DFT results

We ran r²SCAN+rVV10//rev-vdW-DF2 on Si3H8 on the Si-terminated IrSi(011) surface (axes b < a < c) with a precoverage of 8.9 Cl per nm² (1.57 nm² cell) (remark: the same calculation in rev-vdW-DF2 missed its lab check on clean surfaces; an adsorbed state may be short-lived; it may split as it lands; it binds differently on the clean surface) and found that its change in adsorption energy from the clean surface (positive if weaker) is 0.34 eV.
When In/Cl co-substituted anatase TiO2 with 1 In on the Ti sublattice and 1 Cl on the O sublattice per 16 f.u. (lowest arrangement found, stress-free, space group Pm, the ideal anatase cell's axes a ≤ b) is calculated with DFT-LDA (remark: the same calculation in PBEsol on the r2SCAN+rVV10 structure missed its lab check), the optical permittivity along a is 6.81, the optical permittivity along b is 6.50 and the optical permittivity along c is 6.14.
We ran r²SCAN+rVV10 on a free-standing (100) film of 6 cation layers cut from β (C2/m) Ga2O3 (indexed on a 12.2 × 3.0 × 5.8 Å cell, 2×1 cell, bare, doped with 1 In for Ga per 35 Å² cell, dopants in the middle layers) (remark: not checked against measurements) and found that its mean change on doping in the bond vectors of cation layer 1 (counted from the surface, mean of both faces) is 0.01 Å, its mean change on doping in the bond vectors of cation layer 2 (counted from the surface, mean of both faces) is 0.03 Å and its mean change on doping in the bond vectors of cation layer 3 (counted from the surface, mean of both faces) is 0.07 Å.
We ran RPBE on r²SCAN geometries on a substitutional Ga impurity at the Nb site (Ga_{Nb}) in NbSi2 (P6_222, no. 180) (remark: not checked against measurements) and found that its solution energy (against bulk Ga and bulk Nb) is 4.08 eV.
We ran DD-r²SCAN on a H–In defect pair (H_{i}–In_{Hf}) in monoclinic HfO2 (P2_1/c, no. 14) (net spin 1 μB at charge -1 and 0 μB at charge -2, in a metastable form at charge -2) (remark: one charge is never the lowest (negative U); a lower electronic state was found; the pair isn't bound at some charges; the host also self-traps holes; such values missed their lab check) and found that its emission width at 0 K (hole capture at charge -2) is 0.49 eV.
When substitutional As at a Si dangling-bond site back-bonded to three N atoms near the SiO2/Si3N4 interface (6.8 Å into the amorphous Si3N4 from interface 1) is calculated with r2SCAN meta-GGA (remark: one site in one model; shallow levels aren't counted), the stable charge with the Fermi level at the VBM of amorphous Si3N4 is 0.00 e and the stable charge with the Fermi level at the CBM of amorphous Si3N4 is -2 e.
We ran rev-vdW-DF2 on the band of the Si-O stretch of OH bonded to Si (mixed with the motion of the slab's own bonds; the lower in wavenumber of 2 such; 3 modes per cell) on SiO2 (amorphous, surface OH: 4.1 nm⁻²) (1.5 nm² cell) (remark: not checked against measurements; one small patch, and a learned potential made the glass) and found that its infrared intensity (per cell, field normal to the surface) is 50 km/mol.
When a C atom (bonded to 2 H, N and C; one of 3 alike) of intact adsorbed Hf(NEtMe)4 on bare W(110) slab (coverage 0.67 per nm²) is calculated with r²SCAN ΔSCF on r²SCAN+rVV10 geometries (remark: not checked against measurements), the core-level C 1s binding-energy shift (relative to C bonded to 2 H, N and C in gaseous Hf(NEtMe)4, after adding the adsorbate-free surface's work function) is -0.27 eV, the initial-state part of the C 1s shift (relative to C bonded to 2 H, N and C in gaseous Hf(NEtMe)4, after adding the adsorbate-free surface's work function) is 1.96 eV and the final-state (screening) part of the C 1s shift (relative to C bonded to 2 H, N and C in gaseous Hf(NEtMe)4, after adding the adsorbate-free surface's work function) is -2.23 eV.
When Si on Hf's site in HfZrO4 (Pc) (net spin 0 μB at charge 0 and 1 μB at charge -1, in a metastable form at charge 0) is calculated with HISS (remark: other motions may carry the capture; one vibration describes it poorly; the host also self-traps holes; from an extrapolated curve; such barriers missed their lab check, and real ones can be far lower), the Marcus capture barrier (hole capture at charge -1) is 1.18 eV.
We ran DD-RSH-CAM on a substitutional Bi impurity at the Ga site (Bi_{Ga}) in zinc-blende GaSb (F-43m, no. 216) and found that its lowest stable charge is 0.00 e.
When one Al adatom on strained Cu(100) (εxx = εyy = +3%) is calculated with transition-state theory on PBEsol with r²SCAN+rVV10's prefactor (remark: not checked against measurements; the prefactor is assumed, and may be tenfold off), the rate per path of exchange with a surface atom (25 °C) is 370000 s⁻¹, the rate per path of exchange with a surface atom (100 °C) is 1.1e+07 s⁻¹, the rate per path of exchange with a surface atom (250 °C) is 4.9e+08 s⁻¹ and the rate per path of exchange with a surface atom (400 °C) is 4.1e+09 s⁻¹.
When Fe on Ga's site next to Li on Ga's site in beta-Ga2O3 (C2/m) (in its lowest form at each charge) is calculated with DD-r²SCAN (remark: not checked against measurements), the relaxation volume (charge -1, Fermi level at the valence band top) is 0.6 Å³ and the relaxation volume (charge -1, Fermi level at the conduction band bottom) is -6.6 Å³.